{"formula": "Ag2BaO2", "sg": "I4_1/amd", "xc": "the Bethe-Salpeter equation (on r2SCAN's bands)", "Bethe-Salpeter binding energy E_b of the first singlet exciton [eV]": 0.238}
{"formula": "hexagonal Li3P", "sg": "P63/mmc", "xc": "time-dependent LDA", "main EELS peak energy (TDDFT) [eV]": 14.2}
{"formula": "AlF6Y", "sg": "R-3", "xc": "r²SCAN", "low-frequency dielectric constant": 5.5}
{"formula": "K3PS4", "sg": "Pnma", "xc": "r2SCAN+rVV10", "ΔE_f [eV per atom]": -1.20}
{"formula": "Li2Se2Zn", "sg": "P3m1", "xc": "r²SCAN", "1/ε_∞ − 1/ε_0 entering the cooling rate": 0.1059}
{"formula": "ZnGaSbTe", "sg": "R3m", "xc": "r2SCAN+rVV10", "mass per unit volume [g/cm³]": 5.63, "energy relative to the most stable decomposition products [meV atom⁻¹]": 25, "cohesion energy [eV per atom]": 2.85}
{"formula": "Ba3N3Ru", "sg": "P6_3/m", "xc": "r2SCAN+rVV10", "magnetic moment [μB per atom]": 0.00}
{"formula": "Hf2Ti4CN", "sg": "Immm", "xc": "r²SCAN", "ΔE_f [eV per atom]": -0.81}
{"formula": "H4TaV", "sg": "P4/mmm", "case": "element: H", "xc": "PET-OMat, harmonic, on a structure that the potential relaxed and DFT didn't", "√⟨u²⟩ per Cartesian direction for H at T = 298 K (machine-learned force field) [Å]": 0.128}
{"formula": "Ni2Pa", "sg": "Fd-3m", "xc": "PET-MAD, quasi-harmonic to first order, on a structure that the potential relaxed and DFT didn't", "coefficient of linear thermal expansion parallel to c at 300 K (machine learning force field) [10⁻⁶/K]": 16.5}
{"formula": "BaCl3F3Pb2", "sg": "P-62m", "xc": "HSE06", "atomic volume [Å³/atom]": 20.9}
{"formula": "BC3K2N3", "sg": "Fdd2", "xc": "r2SCAN+rVV10", "remark": "without LO-TO splitting", "highest optical phonon frequency at Γ [cm^-1]": 2159}
{"formula": "BaO6SnTi2", "sg": "R3m", "xc": "r2SCAN+rVV10", "calculated E_g [eV]": 1.84}
{"formula": "Bi2LaPd", "sg": "P4/nmm", "xc": "r2SCAN, from the Fermi surface", "average plasma frequency [eV]": 3.96}
{"formula": "CaAuBi", "sg": "F-43m", "xc": "r²SCAN", "Fermi velocity [10⁵ m/s]": 5.72}
{"formula": "Ga2NiSe2", "sg": "R3m", "xc": "r²SCAN", "magnetic moment [μB per atom]": 0.00}
{"formula": "CaMgTl2", "sg": "Fm-3m", "xc": "r²SCAN", "atomic volume [Å³/atom]": 25.9}
{"formula": "actinium bromide", "sg": "P6_3/m", "measured": "density = 5.85 g/cm³ (printed as specific gravity)", "xc": "r2SCAN+rVV10", "mass per unit volume [g/cm³]": 5.82, "energy relative to the most stable decomposition products [meV atom⁻¹]": -432, "cohesion energy [eV per atom]": 4.46}
{"formula": "Mo4PdP5", "sg": "P63/mmc", "xc": "r²SCAN", "atomic volume [Å³/atom]": 14.7}
{"formula": "cesium magnesium bromide", "sg": "P6_3/mmc", "xc": "r2SCAN+rVV10", "magnetic moment [μB per atom]": 0.00}
{"formula": "B2Co2Sc", "sg": "I4/mmm", "xc": "PBE", "magnetic moment [μB per atom]": 0.00}
{"formula": "Pd2GeTe6", "sg": "P-3m1", "xc": "r²SCAN", "magnetic moment [μB per atom]": 0.00}
{"formula": "Pd3PtSc4", "sg": "Im-3m", "case": "wavelength: 633, thickness: 10", "xc": "PBEsol, from the optical spectrum", "intraband plasma frequency [eV]": 6.27}
{"formula": "CsNaO", "sg": "Pnma", "xc": "r2SCAN+rVV10", "atomic volume [Å³/atom]": 21.5}